First-principles data

bulk diffusion of Ge in fcc Rh was studied in RPBE (remark: the same calculation in r2SCAN missed its lab check), where its energy difference between substitutional Ge and the most stable state of Ge there equals 0.00 eV and its energy of substitutional Ge paired with an Rh-site vacancy, relative to the lowest-energy Ge state there equals 1.49 eV.